Simulation summary

Calculations on the neutral H interstitial (H$_\text{i}$) in monoclinic Al$_4$GeO$_8$ [C2/m] (relative to the pure elements, supercell of 26 atoms) with DFT (PBE) (remark: doubtful: it includes the strain energy of another functional's geometry) yield a defect formation energy of 2.25 eV.
Calculations on a neutral Ge monovacancy (V$_\text{Ge}$) (site 2 of 4) in trigonal Sn$_3$SiGe$_4$ [P3m1] (relative to the pure elements, supercell of 32 atoms) with SevenNet-l3i5 (machine-learned potential) yield a defect formation energy of 0.78 eV.
Calculations on a neutral P monovacancy (V$_\text{P}$) in tetragonal NbP (niobium phosphide) [I4$_1$md] (36-atom supercell, P-rich conditions) with WC (remark: doubtful: it includes the strain energy of another functional's geometry) yield a defect formation energy of 4.28 eV.
With PET-OMat-S (machine-learned potential), we obtain for a neutral Pd interstitial in PdNiSi2 [P21/m] (32-atom cell, from the pure elements) a defect formation energy of 0.12 eV.
Calculations on a neutral Ga-on-Al antisite (4-fold site) in Ga2Al2N3As [P3m1] (32-atom cell, from the pure elements) with DFT (PBE) (remark: doubtful) yield a defect formation energy of 1.64 eV.
With PET-OMAD-S (machine-learned potential), we obtain for a neutral Mo monovacancy (V$_\text{Mo}$) in trigonal WMoSe$_2$Te$_2$ [P3m1] (relative to the pure elements, supercell of 24 atoms) (remark: doubtful: it includes the strain energy of another functional's geometry) a defect formation energy of 3.33 eV.
Calculations on a neutral Te monovacancy (V$_\text{Te}$) (site 3 of 3) in triclinic Sb$_4$S$_3$Te$_3$ [P1] (relative to the pure elements, supercell of 40 atoms) with r²SCAN+D4 (remark: doubtful: it includes the strain energy of another functional's geometry) yield a defect formation energy of 0.70 eV.
Calculations on a neutral Se monovacancy (V$_\text{Se}$) (site 3 of 4) in trigonal Hf$_3$TiS$_4$Se$_4$ [P3m1] (relative to the pure elements, supercell of 48 atoms) with MACE-MPA-0+D3(BJ) (machine-learned potential) yield a defect formation energy of 2.10 eV.
With r²SCAN+D3(BJ)-ATM, we obtain for a neutral In monovacancy (V$_\text{In}$) in rhombohedral Sc$_2$InAlO$_6$ (scandium indium aluminum oxide) [R3] (relative to the pure elements, supercell of 40 atoms) a defect formation energy of 8.34 eV.
With AM05, we obtain for a neutral Mg self-interstitial (Mg$_\text{i}$) in trigonal MgZn$_2$S$_2$Se [P3m1] (biaxially strained by +1.5% in the (0001) plane (ordered-cell indices), supercell of 24 atoms, chemical potentials of the pure elements) (remark: doubtful: it includes the strain energy of another functional's geometry) a defect formation energy of 1.53 eV.
Calculations on a neutral As monovacancy (V$_\text{As}$) (site 3 of 4) in a sheet of As$_2$S$_3$ (20-atom supercell, S-rich conditions) with vdW-DF-cx (remark: doubtful: it includes the strain energy of another functional's geometry) yield a defect formation energy of 0.99 eV.
With PBE+D3, we obtain for neutral antisite As on the In sublattice (As$_\text{In}$) (site 2 of 2) in triclinic In$_2$Ga$_3$AlAs$_6$ (indium gallium aluminum arsenide) [P1] (relative to the pure elements, supercell of 24 atoms) (remark: doubtful: it includes the strain energy of another functional's geometry) a defect formation energy of 1.40 eV.
With MACE-MPA-0 (machine-learned potential), we obtain for a neutral O monovacancy (V$_\text{O}$) (next to 1 Nb and 1 Sn) in tetragonal Ba$_2$NbSnO$_6$ (barium niobium tin oxide) [P4/mmm] (relative to the pure elements, supercell of 30 atoms) a defect formation energy of 4.61 eV.
Calculations on a neutral Sb self-interstitial (Sb$_\text{i}$) in rhombohedral Sb$_2$Se$_2$Te [R3m] (+2% biaxial (0001) strain, 35-atom supercell, elemental reference states) with DFT (LDA) (remark: doubtful: it includes the strain energy of another functional's geometry) yield a defect formation energy of 1.90 eV.
With PBE+D3, we obtain for a neutral Al monovacancy (V$_\text{Al}$) (site 1 of 3) in rhombohedral InAl$_3$O$_6$ (indium aluminum oxide) [R3] (relative to the pure elements, supercell of 40 atoms) (remark: doubtful: it includes the strain energy of another functional's geometry) a defect formation energy of 11.69 eV.
Calculations on a neutral Mg vacancy in MgZnTe2 [P3m1] (36-atom cell, from the pure elements) with PET-MAD-S 1.6 (machine-learned potential) yield a defect formation energy of 3.49 eV.